Simulation summary

PBEsol ΔSCF on HSE06 geometries run on SiO₂ layer on the (111) surface of silicon, Si atom (bonded to 1 F at 1.61 Å, 2 O at 1.63 Å and 1 Si at 2.32 Å; bonded to the added F; 1.3 Å into the amorphous SiO2 from the interface) at a Si dangling bond (backed by two O and one Si) with added F (charge 0; 1.6 Å into the amorphous SiO2 from the interface) in a stack (remark: atoms' shifts narrowly missed their lab check; one small model of the interface; the frozen core made Si's shifts 12% too large in test molecules) finished: change in the same atom's Si 2p binding energy on introducing the defect = 0.92 eV, initial-state term of ΔE_B(Si 2p) relative to the same atom in the defect-free model = 0.77 eV, Si 2p chemical shift due to final-state effects, relative to the same atom in the defect-free system = 0.15 eV